{"formula": "Ru(CO) adsorbed on the Ru(0001) surface precovered with 11.8 × 10^14 O atoms/cm²", "case": "1.02 nm² surface supercell", "xc": "rev-vdW-DF2", "remark": "this method missed its lab check on clean surfaces", "formation energy referenced to solid Ru and gas-phase CH4, H2O and H2 [eV]": 2.90, "E_ads − E_ads(clean surface), positive if weaker [eV]": 0.64}
{"formula": "CC(C)O adsorbed on Mo(110)", "xc": "r²SCAN+rVV10//rev-vdW-DF2", "remark": "the same calculation in rev-vdW-DF2 missed its lab check; some starts fell apart, so it may be short-lived", "formation energy relative to CH4(g), H2O(g) and H2(g) [eV]": 3.90}
{"formula": "fluorine substituting for oxygen in amorphous InGaZnO4 generated with a cooling rate of 3 K/ps", "case": "averaged over sites, EF = CBM, ½F2 and ½O2 references", "xc": "r²SCAN", "remark": "a learned potential made the glass; not checked against measurements; some sites trap no further electrons", "E_form, charge state +1 [eV]": -0.93}